Simulation summary

HSE06 + one-dimensional multiphonon theory run on Si-I, substitutional Au dopant neighboring vanadium at an interstitial site, net spin 2 μB at charge 0 and 3 μB at charge -1 (remark: from an extrapolated curve; other routes probably dominate; such values missed their lab check badly, and real capture can be far faster) finished: direct non-radiative multiphonon capture cross-section for electrons at room temperature, defect initially in charge state 0 = 4.4e-18 cm², direct non-radiative multiphonon capture cross-section for electrons at 150 K, defect initially in charge state 0 = 3.9e-19 cm², direct non-radiative multiphonon capture cross-section for electrons at 450 K, defect initially in charge state 0 = 1.6e-17 cm², electron capture coefficient Cn at room temperature by direct multiphonon capture, initial charge state 0 = 9e-11 cm³/s, activation energy of the electron capture cross-section near 300 K, charge state 0 = 0.09 eV
detailed balance with unit sticking on rev-vdW-DF2 run on Ru(acac)2(CO)2 adsorbed on Ru(10-15), acac: acetylacetonate (remark: this method missed its lab check on binding energies; some starts fell apart, so it may be short-lived) finished: log10 of the desorption rate constant in s⁻¹ at 200 °C = -17.3, log10 of the desorption rate constant in s⁻¹ at 300 °C = -10.5, log10 of the desorption rate constant in s⁻¹ at 400 °C = -5.7
DFT (r2SCAN) run on Σ3 (112)[11̄0] symmetric tilt CSL boundary in CsCl-type IrAl with Ir substituted by Ti, one solute atom per 0.88 nm² (remark: not checked against measurements) finished: Rice-Wang ΔW_sep per solute, most favorable free-surface site on either side of the fracture (< 0 embrittling) = -1.63 eV, change in the Griffith work of interfacial separation due to the solute (most stable site on either fracture surface) = -0.30 J/m^2, surface segregation energy from a substitutional site in bulk IrAl, solute at its most stable site on either fracture surface (negative if bound) = -2.13 eV
HSE06 (partly with r2SCAN force constants) + T-matrix and Boltzmann transport run on 4H-SiC, Pd incorporated on the C sublattice, 4H polytype, hexagonal (h) C site, neutral, 1e20 defects/cm³, averaged over directions (remark: the same calculation in r2SCAN missed its lab check; from a small supercell, whose images affect the defect strongly) finished: LTC at room temperature with a 20 nm boundary MFP = 23.9 W/(m K), LTC at room temperature with a 100 nm boundary MFP = 47.0 W/(m K), LTC at room temperature with a 1000 nm boundary MFP = 71.5 W/(m K)
DFT (r2SCAN) run on Ge (space group #227), ordered alloy formed by replacing 1 out of every 16 Ge atoms with Bi, neutral Ge15Bi cell of symmetry F-43m (remark: good to about 1 Å³) finished: volume difference from the pure host crystal per bismuth atom = 22.5 Å^3
r2SCAN+rVV10 run on α-cristobalite SiO2(101) with 4.9 single silanols per nm², band of the rock of CH3 bonded to N (mixed with the antisymmetric deformation of CH3 bonded to N; the 2nd highest in wavenumber of 4 such; one mode per cell) at the reacting site after the step O-SiMe3* + SiH(NMe2)3 → O-SiH(NMe2)2* + SiMe3(NMe2) (earlier: SiMe3(NMe2) binds at O-H and loses NMe2 as HNMe2), 1.6 nm² cell (remark: not checked against measurements; the product may have lower forms) finished: infrared intensity per cell for polarization perpendicular to the surface = 12 km/mol
r2SCAN on r2SCAN+rVV10 geometries run on Ir(111) slab with a p(2×2) array of O adatoms in threefold fcc positions (¼ monolayer), Sn atom (bonded to 4 Cl, and to Ir of the surface) of intact adsorbed SnCl4, coverage 0.98 per nm² (remark: at best metastable, as a reacted form is lower) finished: atoms-in-molecules (AIM) charge on Sn in the ground state = 1.72 e, atoms-in-molecules (AIM) charge on Sn with the core vacancy present and its charge counted = 1.73 e, adsorbate's uptake of Bader electrons in response to core ionisation (overstates the charge transfer) = 0.90
rev-vdW-DF2 run on elementary step MoOF₄* → MoOF₃* + F* on B-covered Mo(110) with 23.2 preadsorbed B atoms per nm², 1.12 nm² cell (remark: this method missed its lab check on clean surfaces' barriers; DFT didn't follow the whole path) finished: forward barrier Ea,fwd, referenced to the adsorbed reactant = 0.14 eV, Ea,app (from the gas-phase reactant) = -0.43 eV
hybrid DFT (HSE06) run on monoclinic ZrO₂, La incorporated on the Zr sublattice neighboring H at an interstitial site, charge +1, spin 1/2, about C1 symmetry, nucleus: Zr with 7 O at 2.03 to 2.45 Å, 2.06 Å from the atom with the most spin (remark: a lower, rearranged state exists; the isotropic part lacks core polarization) finished: ⁹¹Zr anisotropic hyperfine coupling constant b (A∥ = a + 2b) = 0.86 MHz
DFT (LDA) run on rock salt-type AlN:Ga,Gd (16.7% Ga, 16.7% Gd, relative to all cations), stress-free, one quasi-random Al32Ga8Gd8N48 cell (remark: the same calculation in r2SCAN+rVV10 missed its lab check) finished: relative energy with respect to the wurtzite phase = 355.6 meV per formula unit
r2SCAN+rVV10 run on ML PtSe₂ atop polar ML CuGaP₂Se₆, √3×√3 on 1×1 cells, rotated by 30°, the polar layer strained to fit (remark: not checked against measurements) finished: biaxial strain in the CuGaP₂Se₆ layer = 1.1 %, size of the electrostatic potential jump across an isolated CuGaP₂Se₆ layer strained to this lattice = 0.354 V, biaxial strain in the PtSe₂ layer = 0.00 %
DFT (r2SCAN) run on amorphous In-Ga-Zn-O (In:Ga:Zn = 1:3:6), O atom (bonded to 1 Ga and 3 Zn; 3.62 Å from the defect) at an O vacancy holding one H (charge -1; as H on metal; the missing O was bonded to 1 In, 1 Ga and 2 Zn; nearest metals Zn at 1.6 Å, Zn at 1.8 Å, Ga at 2.2 Å, In at 2.3 Å and Zn at 2.6 Å) (remark: such values missed their lab check; a learned potential made the glass; it may ionize in a larger cell; metals trap two of the electrons, and in HSE06 such forms are almost never as stable as charge +1) finished: C_Q (e²qQ/h) of ¹⁷O = 1.79 MHz, electric field gradient asymmetry parameter = 0.81
PBEsol on HSE06 geometries run on HfZrO₄ (space group #7), F incorporated on the O sublattice neighboring W incorporated on the Hf sublattice, polar orthorhombic phase, Hf and Zr in alternate (001) planes, charge +1, spin 1, on the O site with 2 Hf and 1 Zr at a mean 2.11 Å, about C1 symmetry, nucleus: W with 6 O at 2.02 to 2.22 Å and 1 F at 2.14 Å, part of the defect and with the most spin (remark: transition-metal guests' couplings missed their lab check; much of the isotropic part may be the PAW potential's error; the PAW potential made test molecules' isotropic parts too large; the orbital term is left out, and may be large; the isotropic part lacks core polarization) finished: ¹⁸³W isotropic hyperfine coupling constant = -119 MHz
PBE0-D3(BJ)//ωB97X-D3(BJ) run on gas-phase ligand exchange Ru(Me-amd)2(CO)2 + SiH2I2 → Ru(Me-amd)I(CO)2 + SiH2IN(C(CH3)(NCH3))(CH3), Me-amd: N,N'-dimethylacetamidinate (remark: not checked against measurements) finished: enthalpy of the singlet transition state relative to the separated reactants at 298 K = -13.0 kJ mol⁻¹
r2SCAN on HSE06 geometries run on theta-Al₂O₃, N incorporated on the O sublattice neighboring an Al vacancy defect, charge -3, spin 1/2, on the Al site with 4 O at a mean 1.77 Å and the O site with 3 Al at a mean 1.83 Å, about Cs symmetry, nucleus: Al with 5 O at 1.87 to 2.06 Å and 1 N at 1.92 Å, 1.92 Å from the atom with the most spin, mean of 2 alike finished: ²⁷Al quadrupolar coupling constant = -6.71 MHz, N↑ − N↓ in the atom's Voronoi cell = -0.001 electrons
HSE06 on r2SCAN geometries run on amorphous In-Zn-O with In:Zn = 1:2, Zn atom (bonded to 5 O; to 4 O without the defect; 2.70 Å from the defect) at an O vacancy (charge +2; the missing O was bonded to 2 In and 2 Zn; nearest metals Zn at 2.2 Å, Zn at 2.7 Å, In at 2.8 Å, In at 3.0 Å and Zn at 3.1 Å) (remark: such values missed their lab check; a learned potential made the glass; the sign means little, as η is near 1) finished: ⁶⁷Zn NQCC (C_Q) = -22.9 MHz
DD-r2SCAN run on beta-Si₃N₄, O at an interstitial site neighboring O at an interstitial site, net spin 0 μB at charge 0 and 1 μB at charge -1, in a metastable form at charge 0 (remark: such values missed their lab check) finished: emission FWHM at 0 K for electron capture in charge state 0 = 0.61 eV, luminescence band width at 0 K for capture of a hole by the defect with charge -1 = 0.61 eV
LAK on r2SCAN geometries run on amorphous Ga₂O₃ (a-Ga₂O₃), Ga atom (neighbours O at 1.85, 1.86 and 1.94 Å; H at 1.49 Å; nearest metal Ga at 2.91 Å; 1.49 Å from the defect) at interstitial H (charge -1; as H on metal; nearest metals Ga at 1.5 Å, Ga at 2.5 Å, Ga at 2.8 Å, Ga at 3.2 Å and Ga at 3.4 Å) (remark: such values missed their lab check; a learned potential made the glass; usually not the lowest form at this charge) finished: NQCC C_Q for Ga-71 = -46.3 MHz, electric field gradient asymmetry parameter = 0.09
DFT (PBEsol) run on CoSi2 (space group Fm-3m), randomly placed Rh atoms on Co sites, 2.9 per 100 lattice sites, or 9% of the Co sites finished: rms displacement u_rms of atoms from their lattice sites = 0.06 angstrom, maximum principal strain relative to the perfect crystal at equal volume, in any cell, ±2 percentage points = 0.4 %
r2SCAN+rVV10//rev-vdW-DF2 run on the reaction Ni(CH2CHCH2)2* → Ni(CH2CHCH2)(CH2CHCH)* + H* on Si-terminated NiSi2(111) precovered with 15.6 Ni per nm², 1.15 nm² cell (remark: the same calculation in rev-vdW-DF2 missed its lab check on clean surfaces' barriers; the barrier may be too low, as DFT didn't follow the whole path; it binds differently on the clean surface) finished: change in apparent activation energy relative to the clean surface, both measured from the gas phase = -0.52 eV
r2SCAN with HSE06 band edges run on rhombohedral LaAlO₃, Zr incorporated on the La sublattice (remark: this method missed its lab check on levels) finished: ZPL (h⁺ capture at q = 0) = 4.45 eV, Franck–Condon shift for hole capture at charge 0 = 1.13 eV, mean phonon energy ħω for hole capture at q = 0 = 56 meV, Huang–Rhys factor (lower bound) for hole capture in the 0 charge state = 20.1, classical barrier for nonradiative hole capture in charge state 0 = 2.44 eV, luminescence band width at room temperature for capture of a hole by the defect with charge 0 = 0.66 eV
PBE0-D3(BJ)//ωB97X-D3(BJ) run on gas-phase electron-impact dissociative ionization e + LaCl₃(CO) → LaCl₃⁺ + CO + 2e (remark: not checked against measurements) finished: thermochemical threshold at 0 K = 10.43 eV
r2SCAN+rVV10//rev-vdW-DF2 run on reaction Ni(Cp)* → Ni(cyclo[CCHCHCHCH])* + H* on Al-terminated NiAl(100) (remark: the same calculation in rev-vdW-DF2 missed its lab check) finished: forward barrier Ea,fwd, referenced to the adsorbed reactant = 1.55 eV
HSE06 on r2SCAN geometries run on amorphous In-Ga-Zn-O (In:Ga:Zn = 1:2:1), O atom (bonded to 1 In and 2 Ga; 3.74 Å from the defect) at interstitial H (charge -1; as H on metal; nearest metals In at 1.7 Å, Ga at 1.8 Å, Ga at 2.5 Å, Zn at 3.1 Å and Ga at 3.4 Å) (remark: such values missed their lab check; a learned potential made the glass; usually not the lowest form at this charge; includes a lasting rearrangement of the glass) finished: C_Q (e²qQ/h) of ¹⁷O = 4.03 MHz